a mean-field microkinetic model on rev-vdW-DF2 (worse than guessing on published processes) predicts that the thermal ALD cycle MoO<sub>2</sub>I<sub>2</sub> / purge / HCOOH / purge for Mo on Mo(321) (doses: 10 Pa for 2 s then 100 Pa for 10 s, with 5 s purges) (remark: this model missed its lab check; every site acts as a step edge in the model; saturation is unsure, as dense layers rebuild the surface; no growth of Mo, with solid MoO2 favoured; that may be false, as this functional puts deposition too far uphill) has a net number of Mo atoms deposited per unit area per cycle at 100 °C of 0.00 atoms/nm² and a net number of Mo atoms deposited per unit area per cycle at 400 °C of 0.00 atoms/nm².
DD-PBE0 on r2SCAN geometries predicts that amorphous SiOCN with 11% H and one added Al atom (q = +2, midgap Fermi level, mean over the most stable site in each supercell) (remark: not checked against measurements; the glass is a bond-switching model; charge or spin leaves the guest in some cells) has a solution energy relative to an isolated Al atom of -1.02 eV.
ωB97M-V//r2SCAN+rVV10 gives the etch step (*O)Si(CH3)3 + FNO(g) → (*O)SiF(CH3)2 + CH3(NO)(g) (FNO replacing CH3) on α-cristobalite SiO2(101) with 2.4 OSiMe3 and 2.4 OH per nm² (1.63 nm² cell) (remark: r2SCAN+rVV10 missed its lab check on barriers; a lower path may exist; a structure isn't fully relaxed) a reverse barrier from the adsorbed products of 3.85 eV.
RPBE on r2SCAN+rVV10 geometries predicts that one Sb atom on a free-standing octahedral (1T) SnS<sub>2</sub> monolayer missing one S atom from its upper face (remark: the same calculation in r2SCAN+rVV10 missed its lab check) has a −ΔE<sub>ads</sub> at the most stable site, relative to the free atom of 1.52 eV, an energy at the top of the pass-through barrier, relative to the atom far from the sheet of 0.52 eV, an energy at the most stable site relative to an adatom on the pristine sheet of -1.06 eV and a transition-state energy of through-layer migration, adatom on the pristine layer as reference of 0.98 eV.
r2SCAN with semicore states predicts that an O atom (bonded to 1 In and 2 Zn at 1.90 to 2.05 Å) in low-density a-InGaZnO<sub>4</sub> (ρ = 5.24 g/cm³) (defect-free, melt-quenched sample 7) (remark: such values missed their lab check; a learned potential made the glass) has a ¹⁷O NMR quadrupolar coupling parameter C_Q of 5.35 MHz.
r2SCAN+rVV10//rev-vdW-DF2 gives CH2NC adsorbed on Mo/N-terminated β-Mo2N(001) (remark: the same calculation in rev-vdW-DF2 missed its lab check; the program warned about an electronic state) an energy of formation from CH<sub>4</sub>(g), NH<sub>3</sub>(g) and H<sub>2</sub>(g) of 2.21 eV.
ωB97M-V//ωB97X-D3(BJ) gives the gas-phase ion-pair formation e⁻ + SiMeF2 → SiMeF⁺ + F⁻ + e⁻ (remark: not checked against measurements) a reaction threshold energy from thermochemistry at 0 K of 10.48 eV.
r2SCAN gives O trapped at a vacancy in Ti [P63/mmc] (O next to 5 Ti) a closest O-Ti contact of 2.03 Å, a distance from O to the nearest occupied ideal Ti lattice site of 2.00 Å and an O displacement from the center of the nearest Ti vacancy of 2.1 Å.
r2SCAN with semicore states predicts that an O atom (bonded to 2 In and 1 Zn at 1.97 to 2.26 Å) in a-In–Ga–Zn–O with cation ratio In:Ga:Zn = 3:1:1 (defect-free, melt-quenched sample 2) (remark: such values missed their lab check; a learned potential made the glass) has a ¹⁷O NMR quadrupolar coupling parameter C_Q of 3.47 MHz.
r2SCAN+rVV10 gives a substrate-free HfO<sub>2</sub> film with a thickness of 2 cation layers, cut parallel to the (001) plane of the polar Pca21 crystal (polar c axis, in-plane lattice parameters relaxed, as-cut surface areas, clean surfaces, faces labeled by the as-cut polarization) (remark: not checked against measurements) a parent-crystal ΔE vs. bulk monoclinic (P21/c) of 44.8 meV per cation.
r2SCAN+rVV10 predicts that initially bare bixbyite Y2O3(111), after adsorbing 9.3 HCl per nm² (1.94 nm² cell) (remark: a rebuilt layer, which a real surface needn't reach) has a mean Bader charge before the modification, lifted surface Y bonded to 5 Cl of the added atoms of 2.19 e, a post-modification mean Bader charge, lifted surface Y bonded to 5 added Cl of 2.18 e, a mean interatomic distance r(Y–O) in the unmodified structure for back bonds that remain intact when surface Y binds 5 added Cl and is lifted of 2.218 Å and a mean interatomic distance r(Y–O) in the modified structure for intact back bonds of outward-displaced surface Y coordinated by 5 added Cl of 2.357 Å.
r2SCAN+rVV10 gives the reaction B-O + HF → B-F + H-O of one molecule with one B-O bond in borophosphosilicate glass with a 3:2:14 molar ratio of boron to phosphorus to silicon (model composition Si<sub>28</sub>B<sub>6</sub>P<sub>4</sub>O<sub>75</sub>) (one typical scissile bond of 1.35 Å, first coordination shell of the attacked B: 3 O, of the leaving O: 1 B and 1 Si subtending 142°) (remark: not checked against measurements; the glass is a bond-switching model) a pre-reaction complex (PRC) formation energy from the free gas molecule and the empty glass host of -0.46 eV.
ωB97M-V//PBE0-D3(BJ) predicts that the gas-phase reaction Si(CF3)(NMe2)3 → Si(CF3)(NMe2)2 + NMe2 (remark: not checked against measurements) has a bond dissociation enthalpy (BDE) at 298 K of 420.1 kJ mol⁻¹, a Gibbs free energy of reaction at 298 K and 1 bar of 362 kJ mol⁻¹, a Gibbs free energy of reaction at 500 K and 1 bar of 321 kJ mol⁻¹ and a Gibbs free energy of reaction at 700 K and 1 bar of 281 kJ mol⁻¹.
transition-state theory with Eckart tunneling on ωB97M-V//ωB97X-D3(BJ) predicts that NbI<sub>5</sub> + SiH<sub>3</sub>N(CH<sub>3</sub>)<sub>2</sub> → Nb(N(CH<sub>3</sub>)<sub>2</sub>)I4 + SiH<sub>3</sub>I (ligand exchange, gas phase) (remark: not checked against measurements) has a log₁₀ of the second-order rate constant (cm³ molecule⁻¹ s⁻¹) in the infinite-pressure limit at 100 °C of -23.4, a log₁₀ of the second-order rate constant (cm³ molecule⁻¹ s⁻¹) in the infinite-pressure limit at 200 °C of -22.0, a log₁₀ of the second-order rate constant (cm³ molecule⁻¹ s⁻¹) in the infinite-pressure limit at 300 °C of -21.0 and a log₁₀ of the second-order rate constant (cm³ molecule⁻¹ s⁻¹) in the infinite-pressure limit at 400 °C of -20.3.
ωB97M-V//ωB97X-D3(BJ) gives the gas-phase dissociation Zr(OtBu)2⁺ → Zr(OtBu) + OtBu⁺ (rearranged) (remark: not checked against measurements) a ΔE<sub>diss</sub>(0 K) of 5.30 eV.
ωB97M-V//ωB97X-D3(BJ) gives the gas-phase dissociative ionization e⁻ + As(vinyl)3 → As(vinyl)2 + C2H3⁺ + 2 e⁻ (remark: not checked against measurements) a reaction threshold energy from thermochemistry at 0 K of 11.31 eV.
ωB97M-V/C-PCM//B3LYP-D4 with no outer waters predicts that the reaction [WO<sub>2</sub>(OH)<sub>2</sub>(H<sub>2</sub>O)<sub>2</sub>] + C<sub>3</sub>H<sub>6</sub>O<sub>3</sub> ⇌ [WO(C<sub>3</sub>H<sub>4</sub>O<sub>3</sub>)(OH)<sub>2</sub>(H<sub>2</sub>O)] + 2 H<sub>2</sub>O in aqueous solution (ligand, in any protonation state: L-lactate) (remark: not checked against measurements, and ωB97M-V/SMD's mean absolute error on binding constants is 8.1 log units) has a logarithmic equilibrium constant log K at 25 °C of 4.8.
ωB97M-V//ωB97X-D3(BJ) gives the gas-phase dissociation PGMEA⁺ (rearranged) → CH3OCH2C(CH3)OC(O)CH3 + H⁺ (parent molecule: 1-methoxy-2-propyl acetate) (remark: not checked against measurements) a ΔE<sub>diss</sub>(0 K) of 9.31 eV.
optB88-vdW//rev-vdW-DF2 predicts that SiH3 adsorbed on Si-terminated PtSi(011) (axes b < a < c) (remark: the same calculation in rev-vdW-DF2 missed its lab check) has an E<sub>f</sub> (vs. SiH<sub>4</sub>(g), H<sub>2</sub>(g)) of -0.91 eV.
rev-vdW-DF2 predicts that CHNH(a) → CNH(a) + H(a) on the Si-terminated (111) face of NiSi<sub>2</sub> (remark: this method missed its lab check) has an E<sub>TS</sub> − E<sub>IS</sub>, with the adsorbed reactant as initial state of 1.09 eV.
r2SCAN predicts that a single La interstitial in a-C:H with 36% H content (defect charge 0, ensemble average over cells) (remark: the glass is a bond-switching model; charge or spin leaves the guest in some cells) has a Bader charge of La at the highest-energy point of the migration path of 1.73 e, a total spin moment at the transition state (TS) of the hop of 1 μB, a d<sub>min</sub>(La–X), X = any atom, migration saddle point of 2.08 Å and a distortion energy of the amorphous matrix at the saddle point for migration of 4.08 eV.
rev-vdW-DF2 gives the band of the bend of NH bonded to two Si (the highest in wavenumber of 4 such; one mode per cell) at the reacting site after the step N-H* + Si(nPr)Cl3 → N-Si(nPr)Cl2* + HCl on β-Si<sub>3</sub>N<sub>4</sub>(0001) surface terminated with 6.0 NH<sub>2</sub> and 6.0 NH per nm² (1.5 nm² supercell) (remark: not checked against measurements; the product may have lower forms) an integrated IR absorption intensity per cell, polarised along the surface normal of 80 km/mol.
LAK on r2SCAN geometries predicts that InP (F-43m) with Mg on 1.56% of the In sites (3.1×10²⁰ cm⁻³) (periodic array of neutral dopants, at the undoped r2SCAN+rVV10 lattice, no spin-orbit coupling) (remark: the same calculation in HSE06 missed its lab check) has a theoretical shift in band-gap energy when the undoped host is given as many holes, balanced by a uniform negative background charge of 0.005 eV, a shift of the absorption edge to higher energy in the dopant-free host with the same number of holes in jellium of 0.213 eV, a hole optical mass in the jellium-doped pure host at equal carrier density of 0.539 m0 and a ħω_p (unscreened, undoped host with jellium background, equal hole density) of 0.886 eV.
r2SCAN on HSE06 geometries predicts that a Sb dopant on a N site (Sb<sub>N</sub>) in α-GaN (charge +1, spin 1/2, about C1 symmetry, nucleus: N with 4 Ga at 1.91 to 1.98 Å, 3.26 Å from the atom with the most spin) (remark: in a test radical the isotropic part was over 25% off the all-electron value) has an a<sub>iso</sub>(¹⁴N) of 12.6 MHz and a ¹⁴N dipolar HFCC A<sub>dip</sub> (A∥ = A<sub>iso</sub> + 2A_dip) of 4.66 MHz.